Simulation summary

orthorhombic PrScO3; HSE (remark: 4f levels left out); computed band gap 6.11 eV; vs experimental value: band gap = 4.74 eV
Sc2Se2S (C2/m, no. 12); DD-RSH-CAM with spin-orbit coupling; computed band gap 1.69 eV
Mg3MoO6 (R3, no. 146); G0W0 with spin-orbit coupling; computed band gap 4.48 eV
Nb48BeSi15 (P1, no. 1); r²SCAN; computed band gap 0.00 eV
Ti3SnO8 (Cmmm, no. 65); HSE; computed band gap 3.38 eV
YBiTe3 (R3m); QSGW; computed band gap 1.50 eV
suolunite (Ca2Si2O5(OH)2·H2O) (Fdd2, no. 43); r²SCAN; computed band gap 5.97 eV
BaBi2S4 (P-6); HSE; computed band gap 1.84 eV
Ti2Mn3Si (P63/mmc, no. 194); r²SCAN; computed band gap 0.00 eV
Zn7In8SnP8S8 (P1, no. 1); HSE; computed band gap 2.02 eV
MnFeGaO4 (Imma, no. 74); r2SCAN+U; computed band gap 1.50 eV
HgC2NH8Br3 (P21/m, no. 11); r2SCAN+rVV10; computed band gap 3.02 eV
Ti7RuSi8O28 (P1); r2SCAN+U; computed band gap 0.82 eV
BaPbO3 (Imma, no. 74); HSE; computed band gap 0.53 eV
Rb2Sn2Te3 (P21/c, no. 14); HSE; computed band gap 1.52 eV
Ag8Cd15Al8RhO32 (I-4); r²SCAN; computed band gap 0.00 eV